Computed values

α-Al₂O₃ by r2SCAN+rVV10 => heat of formation -3.37 eV/atom; vs expt.: formation enthalpy -400.4 kcal/mol (α, 298.16 K)
Zr₃YN₄ (Pm-3m) by DFT (r2SCAN) => phonon-limited resistivity along the most conductive direction at 300 K 16.88 micro-ohm cm